compound, space group, functional, average of the 4 shortest interatomic distances from the I site [Å]
Pd2PSb2I, P21, DFT-r2SCAN, 2.871